Simulation summary

compound & space group & functional & formation energy [eV per atom] \\
\hline
NaAlSi & P4/nmm, #129 & PBEsol & -0.10 \\
La$_2$Y$_3$PdPt & P-1, #2 & PBEsol & -0.61 \\